First-principles data

crystal; symmetry; method; calculated Eg [eV]
rhombohedral InSc2Te4Tl; R-3m; r2SCAN+rVV10; 0.0
monoclinic Br2Ge2S2Zn; Pm; DFT-HSE06; 1.6
triclinic GdGe38NaS32Se8; P-1; DFT-HSE06; 0.8
orthorhombic ordered BaTe0.5Se2.5; Cmm2; DFT-HSE06; 1.9
monoclinic Cu16Ge7S32ThZn8; Cm; B3LYP; 1.6
orthorhombic CaO3; Aea2; DFT-HSE06; 4.7
trigonal O6Pb2Te; P312; DFT-HSE06; 2.2
rhombohedral Cs2In15Sc15Te32; R-3m; r2SCAN+rVV10; 0.0
γ-AlLiO2; -; DFT-HSE06; 6.5
cubic Ac3GeKTe3; I4132; DD-RSH-CAM with r2SCAN's spin-orbit coupling; 0.8
orthorhombic BaCuLuSe3; Cmcm; DFT-HSE06; 1.8
orthorhombic HfO6Sn2; Pmmm; DFT-r2SCAN; 2.2